formula; symmetry; case; theory; remark; result
PbHgSTe; Cm; -; r2SCAN meta-GGA; doubtful; "mean high-frequency relative permittivity 14.56; orientationally averaged refractive index in the long-wavelength limit 3.815"
ZnAlNO; Pca21; -; AK13; -; "mean high-frequency relative permittivity 3.850; orientationally averaged refractive index in the long-wavelength limit 1.962"
Be3Cd2Zn2Te7; R3m; -; DFT (PBEsol); doubtful; "mean high-frequency relative permittivity 8.393; lattice thermal conductivity at room temperature, averaged over x, y and z 6.760 W m-1 K-1; phonon thermal conductivity κph in the plane normal to c at room temperature 7.892 W m-1 K-1; c-axis lattice thermal conductivity at room temperature 4.495 W m-1 K-1; lattice thermal conductivity (κxx + κyy + κzz)/3 at room temperature with one isotope per element 7.109 W m-1 K-1; orientationally averaged refractive index in the long-wavelength limit 2.897"
Be4Si3CN8; C2; -; DFT (PBEsol); -; "mean high-frequency relative permittivity 4.602; orientationally averaged refractive index in the long-wavelength limit 2.145"
CsKZrF6; P312; -1.5% biaxial strain parallel to (10-10); r2SCAN meta-GGA; -; "mean high-frequency relative permittivity 1.887; orientationally averaged refractive index in the long-wavelength limit 1.374"
KHI2; I4/mcm; -; r2SCAN+D3(BJ)-ATM; -; "mean high-frequency relative permittivity 3.414; orientationally averaged refractive index in the long-wavelength limit 1.848; refractive index difference ne − no -0.271"
NH4At; Imm2; +1% biaxial strain parallel to (001); r2SCAN meta-GGA; -; "mean high-frequency relative permittivity 3.067; orientationally averaged refractive index in the long-wavelength limit 1.751"
CsNaCdO2; C2/m; -; r2SCAN+D3(BJ)-ATM; -; "mean high-frequency relative permittivity 3.721; orientationally averaged refractive index in the long-wavelength limit 1.929"
ordered MgSe0.2S0.4Te0.4; Imm2; -; r2SCAN meta-GGA; -; "mean high-frequency relative permittivity 4.473; orientationally averaged refractive index in the long-wavelength limit 2.115"
LaInSe2; Pmn21; -; DFT (PBEsol); doubtful; "mean high-frequency relative permittivity 13.31; lattice thermal conductivity at room temperature, averaged over x, y and z 1.588 W m-1 K-1; lattice thermal conductivity (κxx + κyy + κzz)/3 at room temperature with one isotope per element 1.594 W m-1 K-1; orientationally averaged refractive index in the long-wavelength limit 3.648"
NaAuBaTeSe; P2; -; r2SCAN+D3(BJ); -; "mean high-frequency relative permittivity 5.374; orientationally averaged refractive index in the long-wavelength limit 2.318"
SrCaGe2TeS3; Pm; -; r2SCAN meta-GGA; doubtful; "mean high-frequency relative permittivity 7.525; orientationally averaged refractive index in the long-wavelength limit 2.743"